crystal & system & theory & remark & result \\
\hline
Na-substituted m-phase ZrO$_2$ (P21/c) with a Na cation fraction of 6.25% and a compensating O-vacancy fraction of 4.69% & stress-free, Zr$_{30}$Na$_2$O$_{61}$ SQS supercell, one configuration & r²SCAN+rVV10 & not checked against measurements & energy difference from the polar Pca2_1 phase, E − E(Pca2_1) -40.1 meV per formula unit \\
amorphous In-Ga-Zn oxide (In:Ga:Zn = 1:2:1) & Zn atom (bonded to 3 O and 1 H; to 4 O without the defect; 1.67 Å from the defect) at an O vacancy holding one H (charge -1; as H on metal; the missing O was bonded to 1 In, 1 Ga and 1 Zn; nearest metals Zn at 1.7 Å, Ga at 1.9 Å, In at 2.6 Å, Ga at 3.0 Å and Ga at 3.4 Å) & r²SCAN & such values missed their lab check; a learned potential made the glass; it may ionize in a larger cell; metals trap two of the electrons, and in HSE06 such forms are almost never as stable as charge +1 & zinc-67 quadrupolar coupling C_Q -10.3 MHz; quadrupolar asymmetry parameter η$_Q$ 0.36 \\